gallium mononitride (GaN), P-on-N substitution next to the F interstitial (P_{N}–F_{i}), charge -1, Cs symmetry / PBEsol at r2SCAN's lattice (remark: the structure may be metastable in r2SCAN) / ⟨d(F–Ga)⟩ over 2 Ga neighbors of the defect F: 1.962 Å